First-principles data

Task: estimate the r²SCAN result for a neutral Si vacancy in orthorhombic PtSi (Pnma) (32-atom cell, Si-rich).
Answer: E_f 0.55 eV

Q: What does DFT-LDA give for a neutral H_i center in L-antimony(III) oxyfluoride (Pnma) (24-atom supercell, referenced to the pure elements) (remark: doubtful: it includes the strain energy of another functional's geometry)?
A: The E_f is 1.10 eV.